Calculated properties

Cs₃Bi₇O₉Te₃ (space group No. 173) by r2SCAN meta-GGA → bulk modulus B 19 GPa
AcI3 (space group P21/m) by r²SCAN+rVV10 → bulk modulus B 10 GPa
SrPd₃Be₂ (space group No. 191) by r2SCAN meta-GGA → bulk modulus B 113 GPa
GeSb₂Te₄ (space group No. 160) by r²SCAN+rVV10 → bulk modulus B 33 GPa